Simulation summary

compound, system, functional, remark, initial-state O 1s binding-energy shift (relative to its element's mean in the defect-free film) [eV], initial-state O 1s binding-energy shift (relative to the same atom without the defect) [eV]
amorphous gallium zinc oxide with an atomic Ga:Zn ratio of 1:2, "O atom (bonded to 4 Zn; 2.70 Å from the defect) at an O vacancy holding two H (charge +2; as one H on metal and a hydroxyl; the missing O was bonded to 1 Ga and 3 Zn; nearest metals Ga at 1.9 Å, Zn at 1.9 Å, Zn at 2.1 Å, Zn at 2.8 Å and Zn at 3.3 Å)", DFT-r2SCAN, "not checked against measurements; a learned potential made the glass; without the cell's charged background, about 0.2 eV higher per unit of positive charge; with the core hole its sign may differ", 0.44, 0.52
amorphous InGaZnO4 quenched at 270 K/ps, "O atom (bonded to 2 In, 1 Ga and 1 Zn; 3.06 Å from the defect) at an O vacancy holding one H (charge -1; as H on metal; the missing O was bonded to 2 In and 2 Ga; nearest metals Ga at 2.1 Å, In at 2.4 Å, Ga at 2.4 Å, In at 2.8 Å and In at 3.2 Å)", DFT-r2SCAN, "not checked against measurements; a learned potential made the glass; it may ionize in a larger cell; metals trap two of the electrons, and in HSE06 such forms are almost never as stable as charge +1; includes a lasting rearrangement of the glass; without the cell's charged background, about 0.2 eV higher per unit of positive charge; with the core hole its sign may differ", 0.51, -0.07
a-In–Ga–Zn–O with cation ratio In:Ga:Zn = 1:3:2, "O atom (bonded to 2 Ga and 1 Zn; 3.41 Å from the defect) at an O vacancy holding one H (charge -1; as H on metal; the missing O was bonded to 2 Ga and 1 Zn; nearest metals Zn at 1.2 Å, Ga at 1.8 Å, Ga at 2.2 Å, Zn at 3.1 Å and Zn at 3.6 Å)", DFT-r2SCAN, "not checked against measurements; a learned potential made the glass; metals trap two of the electrons, and in HSE06 such forms are almost never as stable as charge +1; includes a lasting rearrangement of the glass; without the cell's charged background, about 0.2 eV higher per unit of positive charge; with the core hole its sign may differ", -0.34, 0.17
a-In–Ga–Zn–O with cation ratio In:Ga:Zn = 5:1:3, "O atom (bonded to 4 In; 3.95 Å from the defect) at interstitial H (charge -1; as a hydroxyl; nearest metals Zn at 2.6 Å, In at 2.6 Å, Zn at 3.0 Å, In at 3.0 Å and In at 3.2 Å)", DFT-r2SCAN, "not checked against measurements; a learned potential made the glass; it may ionize in a larger cell; metals trap two of the electrons, and in HSE06 such forms are almost never as stable as charge +1; includes a lasting rearrangement of the glass; without the cell's charged background, about 0.2 eV higher per unit of positive charge; with the core hole its sign may differ", 0.22, 0.16
amorphous In-Ga-Zn oxide (In:Ga:Zn = 2:1:1), "O atom (bonded to 2 In, 1 Ga and 1 Zn; 3.48 Å from the defect) at an O vacancy (charge +2; the missing O was bonded to 1 In, 1 Ga and 2 Zn; nearest metals Zn at 1.9 Å, Ga at 2.0 Å, In at 2.0 Å, Zn at 2.7 Å and Zn at 3.7 Å)", DFT-r2SCAN, "not checked against measurements; a learned potential made the glass; includes a lasting rearrangement of the glass; without the cell's charged background, about 0.2 eV higher per unit of positive charge; with the core hole its sign may differ", 0.27, 0.30
amorphous In-Ga-Zn oxide (In:Ga:Zn = 2:2:1), "O atom (bonded to 3 In and 1 Ga; 2.94 Å from the defect) at interstitial H (charge +1; as a hydroxyl; nearest metals Ga at 2.3 Å, Ga at 2.5 Å, Ga at 2.5 Å, In at 2.6 Å and Zn at 3.0 Å)", DFT-r2SCAN, "not checked against measurements; a learned potential made the glass; without the cell's charged background, about 0.2 eV higher per unit of positive charge; with the core hole its sign may differ", 0.09, 0.16
a-In–Ga–Zn–O with cation ratio In:Ga:Zn = 1:4:1, "O atom (bonded to 1 In, 1 Ga and 1 Zn; to 1 In, 1 Ga and 2 Zn without the defect; 3.90 Å from the defect) at interstitial H (charge +1; as a hydroxyl; nearest metals Ga at 2.5 Å, Zn at 2.5 Å, In at 3.0 Å, Ga at 3.4 Å and In at 3.4 Å)", DFT-r2SCAN, "not checked against measurements; a learned potential made the glass; without the cell's charged background, about 0.2 eV higher per unit of positive charge; with the core hole its sign may differ", -0.26, -0.12
a-In–Ga–Zn–O with cation ratio In:Ga:Zn = 1:1:2, "O atom (bonded to 1 In, 1 Ga and 2 Zn; to 1 Ga and 3 Zn without the defect; 3.85 Å from the defect) at an O vacancy (charge +2; the missing O was bonded to 1 In, 1 Ga and 2 Zn; nearest metals Zn at 1.7 Å, In at 2.3 Å, Ga at 2.5 Å, Zn at 3.1 Å and Zn at 3.3 Å)", DFT-r2SCAN, "not checked against measurements; a learned potential made the glass; includes a lasting rearrangement of the glass; without the cell's charged background, about 0.2 eV higher per unit of positive charge; with the core hole its sign may differ", 0.66, 0.21